Computed values

(111)-stacked superlattice of perovskite-structured SrTiO3 and SrSnO3, 3/1 cation-layer stacking, stress-free
functional: DFT (LDA)
remark: not checked against measurements
total energy relative to the perovskite end members (0.75 SrTiO3 + 0.25 SrSnO3): 37.8 meV per formula unit